{"compound": "Si-I", "system": "defect pair of interstitial C and interstitial H, charge 0, C1 symmetry, local vibrational mode: the highest of 7, mainly a stretch of C-H", "method": "r2SCAN", "harmonic wavenumber [cm⁻¹]": 2946, "ω_harm (64-site cell, 1 k-point) [cm⁻¹]": 2968, "harmonic LVM frequency ω after D-for-H substitution at the defect [cm⁻¹]": 2159, "ω_harm (¹²C → ¹³C at the defect's C) [cm⁻¹]": 2937}
{"compound": "α-cristobalite SiO2(101) with 4.9 single silanols per nm²", "system": "band of the bend of OH bonded to Si (the lower in wavenumber of 2 such; one mode per cell) at the reacting site after the step O-HfCl3* + NH3 → O-HfCl2(NH2)* + HCl (earlier: HfCl4 binds at O-H and loses Cl as HCl), 1.6 nm² cell", "method": "PBEsol", "remark": "such values missed their lab check in r2SCAN+rVV10; the product may have lower forms; less sure, as it couples to atoms that were held", "harmonic wavenumber [cm⁻¹]": 873}